With rev-vdW-DF2, we obtain for Ag2HgSiTe4 (space group I-42m) (remark: doubtful: it includes the strain energy of another functional's geometry) a ΔHf of -0.01 eV per atom. With SevenNet-l3i5+D3(BJ) (machine-learned potential), we obtain for a two-dimensional crystal of monoclinic HfTiS4 (space group P2/m) (1-layer slab) a cleaving energy of 0.47 J m-2. With AM05, we obtain for monoclinic Ni3Al4 (space group C2/m) a density of states within about 0.2 eV of the Fermi energy of 0.495 states/eV per atom. Calculations on a neutral Br vacancy in bromargyrite (silver bromide) (32-atom simulation cell, Ag-rich chemical potentials) with PBE yield a formation energy E_f of 1.72 eV. With PBE, we obtain for a two-dimensional crystal of 1T-platinum diselenide (space group P-3m1) (1-layer slab) (remark: doubtful: it includes the strain energy of another functional's geometry) a cleaving energy of -0.11 J m-2. Calculations on monoclinic WMoO6 (space group Pm) with HSE06@PBE yield a calculated minimum direct energy gap of 3.900 eV. Calculations on cubic CoCuFe4O8 (space group F-43m) with PBE+U yield a magnetic moment of 1.57 μB per atom. In experiments on Cu0.5Co0.5Fe2O4 (alloy, spinel, Fd-3m), the saturation moment per atom is 0.34207 μB (powder, 298 K, room-temperature value, SQUID magnetometry). With PBEsol, we obtain for trigonal MnFeNi (space group P3m1) a density of states within about 0.2 eV of the Fermi energy of 1.301 states/eV per atom and an average electron speed at the Fermi level of 2.778 10⁵ m/s.